HSE predicts that PdNi2Sn4 (R-3m) (at 12 GPa) has a density of states within about 0.2 eV of the Fermi level of 0.244 states/eV per atom.
SevenNet-l3i5 (machine-learned potential) predicts that Mg4ZnTe5 (R3m) has a lowest optical phonon at the zone centre (negative if imaginary) of 24.95 cm⁻¹.